{"formula": "Mo(110) (bare) versus β-phase Si3N4(0001) terminated by OH at 6.0 per nm² and NH at 6.0 per nm²", "case": "initial uptake of MoF6 with no inhibitor, partial pressure of the precursor: 10 Pa", "xc": "transition-state theory on r2SCAN+rVV10 (no better than guessing on published processes)", "remark": "this method missed its lab check on sticking probabilities; first steps on ideal surfaces, not a film's selectivity; the slab has a lower form; this approach missed its lab check on selectivity; uptake on Mo(110) may be too high", "log₁₀ of the uptake-rate ratio of Mo(110) to hydroxylated Si3N4 at 250 °C": 7.3, "log₁₀ of the uptake-rate ratio of Mo(110) to hydroxylated Si3N4 at 400 °C": 6.5, "log₁₀ of the uptake-rate ratio of Mo(110) to hydroxylated Si3N4 at 550 °C": 5.9}